Calculated properties

r²SCAN run on Si substituting for Co at the coincidence interface of Si-terminated CoSi2(111) with Si-terminated 3C-SiC(111), one antisite atom per 1.10 nm², matched at 9:13 surface cells, rotated by 13.9°, SiC strained by 1.5% and 1.5% (remark: this method missed its lab check; an idealized interface, with no sites tried inside the SiC) finished: antisite-induced change in W_sep per atom, Rice–Wang thermodynamic model, antisite on the CoSi2 fracture surface (negative if embrittling) = -1.49 eV, work-of-separation change per unit area with the antisite atom on the CoSi2 fracture surface = -0.22 J m⁻²
B2GP-PLYP-D3(BJ)//ωB97X-D3(BJ) run on gas-phase dissociation RhCp(N2) → RhCp + N2 (remark: not checked against measurements; a ground state's spin is unsure) finished: bond dissociation energy at 0 K = 0.92 eV